TlKOF2 [P4/mmm, #123] was studied in DFT-r2SCAN, where its density equals 5.79 g/cm³ and its cohesive energy equals 3.42 eV/atom.

Mn3Ba2As3F [P4/mmm, #123] was studied in r2SCAN+rVV10, where its density equals 5.65 g/cm³, its energy above competing phases equals 10 meV/atom and its cohesive energy equals 4.31 eV/atom.